Formula & Symmetry & Theory & Net moment [μB per atom] \\
\hline
AlB2-type CrB2 & P6/mmm & LAK & 0.72 \\